Neutral magnesium on the lanthanum site in InLaMgSr (F$\bar{4}$3m) (32-atom cell) was studied in r2SCAN-L, where its DOS near E$_F$ (about ±0.4 eV) equals 0.667 states/eV per atom. AlPd$_4$YMg$_2$ (R$\bar{3}$m) was studied in r2SCAN+SOC, where its DOS near E$_F$ (about ±0.4 eV) equals 0.373 states/eV per atom.